Simulation summary

Cu on Ga's site near the interface of amorphous HfO2 on amorphous InGaZnO4, 3.1 Å into the amorphous InGaZnO4 from interface 1; r2SCAN (remark: one site in one model; shallow levels aren't counted); equilibrium charge state for E_F = E_VBM of a-InGaZnO4: 0.00 e; defect charge state with the Fermi level at the conduction band edge of amorphous InGaZnO4: -1 e
zinc substituting for silicon near the interface of amorphous SiO2 on amorphous InGaZnO4, model 2, interface 2, depth 5.7 Å into a-SiO2, 4 oxygen neighbors; r2SCAN (remark: one site in one model; shallow levels aren't counted); equilibrium charge state for E_F = E_VBM of a-InGaZnO4: 0.00 e; defect charge state with the Fermi level at the conduction band edge of amorphous InGaZnO4: -2 e